compound; space group; method; volume [Å3/atom]
MgPd₂Sn; Cmcm, #63; DFT-r2SCAN; 17.7